crystal & system & functional & remark & result \\
\hline
amorphous Ga-Zn-O with Ga:Zn = 1:5 & O atom (of a hydroxyl; neighbours Zn at 2.01 Å (which has 4 O), Zn at 2.09 Å (4 O), Zn at 2.18 Å (4 O); H at 0.969 Å; 0.97 Å from the defect) at interstitial H (charge +1; as a hydroxyl; nearest metals Zn at 2.6 Å, Zn at 2.7 Å, Zn at 2.8 Å, Zn at 3.0 Å and Zn at 3.0 Å) & HSE06 on r2SCAN geometries & such values missed their lab check; a learned potential made the glass; includes a lasting rearrangement of the glass & electric quadrupole coupling constant C_Q of the O-17 nucleus -6.49 MHz; electric field gradient asymmetry parameter 0.30 \\
non-crystalline In$_{2}$O$_{3}$ & O atom (bonded to 3 In at 2.06 to 2.23 Å), defect-free, melt-quenched sample 3 & LAK on r2SCAN geometries & such values missed their lab check; a learned potential made the glass; the sign means little, as η is near 1 & electric quadrupole coupling constant C_Q of the O-17 nucleus 1.70 MHz \\
amorphous 10:1:1 indium-gallium-zinc oxide & O atom (bonded to 3 In and 1 Ga; to 3 In without the defect; 2.63 Å from the defect) at interstitial H (charge -1; as H on metal; nearest metals In at 1.8 Å, In at 2.1 Å, In at 2.8 Å, In at 2.8 Å and In at 2.8 Å) & HSE06 on r2SCAN geometries & such values missed their lab check; a learned potential made the glass; usually not the lowest form at this charge & electric quadrupole coupling constant C_Q of the O-17 nucleus -2.05 MHz \\
amorphous Ga-Zn-O with Ga:Zn = 1:1 & O atom (bonded to 2 Ga and 1 Zn; 3.59 Å from the defect) at interstitial H (charge +1; as a hydroxyl; nearest metals Ga at 2.3 Å, Zn at 2.3 Å, Ga at 2.4 Å, Ga at 2.6 Å and Zn at 2.8 Å) & DFT-r2SCAN & such values missed their lab check; a learned potential made the glass & electric quadrupole coupling constant C_Q of the O-17 nucleus 5.84 MHz; electric field gradient asymmetry parameter 0.32 \\
low-density amorphous InGaZnO$_{4}$ (4.75 g/cm³) & O atom (bonded to 2 Ga and 1 Zn at 1.83 to 2.15 Å), defect-free, melt-quenched sample 8 & DFT-r2SCAN & such values missed their lab check; a learned potential made the glass; the sign means little, as η is near 1 & electric quadrupole coupling constant C_Q of the O-17 nucleus -3.44 MHz; electric field gradient asymmetry parameter 0.93 \\
amorphous 3:2:1 indium-gallium-zinc oxide & O atom (bonded to 1 In, 1 Ga and 1 Zn; 2.72 Å from the defect) at an O vacancy holding one H (charge -1; as H on metal; the missing O was bonded to 2 In and 1 Zn; nearest metals In at 2.0 Å, Zn at 2.3 Å, In at 2.5 Å, Ga at 2.8 Å and Ga at 3.4 Å) & HSE06 on r2SCAN geometries & such values missed their lab check; a learned potential made the glass; it may ionize in a larger cell; metals trap two of the electrons, and in HSE06 such forms are almost never as stable as charge +1 & electric quadrupole coupling constant C_Q of the O-17 nucleus 4.73 MHz \\
amorphous In-Ga-Zn oxide (In:Ga:Zn = 1:3:6) & O atom (bonded to 1 In and 3 Zn at 1.93 to 2.19 Å), defect-free, quenched sample 4 & HSE06 on r2SCAN geometries & such values missed their lab check; a learned potential made the glass & electric quadrupole coupling constant C_Q of the O-17 nucleus -1.92 MHz \\
amorphous In-Ga-Zn oxide (In:Ga:Zn = 2:1:1) & O atom (bonded to 2 In and 1 Ga at 1.79 to 2.13 Å), defect-free, quenched sample 5 & r2SCAN with semicore states & such values missed their lab check; a learned potential made the glass & electric quadrupole coupling constant C_Q of the O-17 nucleus 4.75 MHz \\
amorphous 2:2:1 indium-gallium-zinc oxide & O atom (bonded to 3 In and 1 Ga at 1.94 to 2.29 Å), defect-free, melt-quenched sample 3 & HSE06 on r2SCAN geometries & such values missed their lab check; a learned potential made the glass; the sign means little, as η is near 1 & electric quadrupole coupling constant C_Q of the O-17 nucleus 1.89 MHz \\
amorphous In-Zn-O with In:Zn = 1:3 & O atom (bonded to 1 In and 3 Zn; 3.78 Å from the defect) at an O vacancy holding one H (charge +1; as H on metal; the missing O was bonded to 3 In and 1 Zn; nearest metals Zn at 2.0 Å, In at 2.1 Å, In at 2.2 Å, In at 2.7 Å and Zn at 2.8 Å) & LAK on r2SCAN geometries & such values missed their lab check; a learned potential made the glass & electric quadrupole coupling constant C_Q of the O-17 nucleus 2.25 MHz \\
amorphous In-Zn-O with In:Zn = 5:1 & O atom (bonded to 4 In; 2.85 Å from the defect) at interstitial H (charge -1; as H on metal; nearest metals In at 1.9 Å, In at 1.9 Å, Zn at 2.8 Å, Zn at 2.9 Å and In at 3.1 Å) & DFT-r2SCAN & such values missed their lab check; a learned potential made the glass; usually not the lowest form at this charge; includes a lasting rearrangement of the glass & electric quadrupole coupling constant C_Q of the O-17 nucleus 1.49 MHz; electric field gradient asymmetry parameter 0.43 \\
amorphous 1:1:2 indium-gallium-zinc oxide & O atom (bonded to 2 In and 2 Zn at 2.12 to 2.17 Å), defect-free, melt-quenched sample 2 & DFT-r2SCAN & such values missed their lab check; a learned potential made the glass & electric quadrupole coupling constant C_Q of the O-17 nucleus 3.80 MHz; electric field gradient asymmetry parameter 0.41 \\
amorphous In-Ga-O with In:Ga = 1:1 & O atom (bonded to 1 In and 2 Ga; 3.47 Å from the defect) at interstitial H (charge +1; as a hydroxyl; nearest metals In at 2.7 Å, Ga at 2.7 Å, In at 2.7 Å, Ga at 2.8 Å and In at 2.9 Å) & HSE06 on r2SCAN geometries & such values missed their lab check; a learned potential made the glass; includes a lasting rearrangement of the glass & electric quadrupole coupling constant C_Q of the O-17 nucleus 5.67 MHz \\
amorphous 2:1:2 indium-gallium-zinc oxide & O atom (bonded to 1 In, 1 Ga and 1 Zn at 1.82 to 2.09 Å), defect-free, melt-quenched sample 4 & r2SCAN with semicore states & such values missed their lab check; a learned potential made the glass & electric quadrupole coupling constant C_Q of the O-17 nucleus 4.74 MHz \\
amorphous In-Zn oxide (In:Zn = 1:5) & O atom (bonded to 2 In and 2 Zn; 3.01 Å from the defect) at an O vacancy holding two H (charge 0; as two H on metals; the missing O was bonded to 3 In; nearest metals In at 2.0 Å, In at 2.3 Å, In at 2.8 Å, Zn at 3.5 Å and Zn at 3.6 Å) & DFT-r2SCAN & such values missed their lab check; a learned potential made the glass & electric quadrupole coupling constant C_Q of the O-17 nucleus 1.03 MHz; electric field gradient asymmetry parameter 0.87 \\
amorphous In-Ga-O with In:Ga = 3:1 & O atom (bonded to 2 In and 1 Ga; 2.94 Å from the defect) at interstitial H (charge +1; as a hydroxyl; nearest metals In at 2.5 Å, In at 2.7 Å, In at 2.7 Å, In at 2.9 Å and In at 3.2 Å) & LAK on r2SCAN geometries & such values missed their lab check; a learned potential made the glass & electric quadrupole coupling constant C_Q of the O-17 nucleus 5.10 MHz \\